Computed values

crystal  case  theory  remark  smallest eigenvalue of the on-site force-constant matrix of Cl [eV/Å²]  on-site force constant of Cl along the intermediate principal axis [eV/Å²]  on-site spring constant k_max of chlorine in the direction of greatest stiffness [eV/Å²]
4H-silicon carbide  Cl incorporated on the C sublattice, 4H, C(h) site, q = -1  PBEsol  from a small supercell, whose images affect the defect strongly  6.4  10.6  11.4